| Compound | Symmetry | Functional | Result | experiment |
|---|---|---|---|---|
| BiTe2 | C2/m, monoclinic | r²SCAN+rVV10 | energy of formation -0.16 eV per atom | - |
| Fe2MoO6 | P4_2/mnm, tetragonal | r²SCAN+U | net moment 0.00 μB per atom | - |
| MoCoNi6 | P6_3/mmc, hexagonal | r2SCAN | net moment 0.56 μB per atom | - |
| Rb2CrO3 | Pbcn, orthorhombic | r²SCAN+U | theoretical least direct gap 1.80 eV | - |
| NaIO3 | Pnma, orthorhombic | r²SCAN+rVV10 | energy of formation -1.01 eV per atom | formation enthalpy = -470 kJ/mol (298 K) |
| CaScNi3Si4 | Cmcm | r2SCAN | energy of formation -0.69 eV per atom | - |
| wurtzite AlN | - | r2SCAN | theoretical band gap 4.88 eV | band gap = 6.0 eV (direct) |
| LuNi2Al5 | Immm, orthorhombic | PBE | volume 16.1 Å³ per atom | - |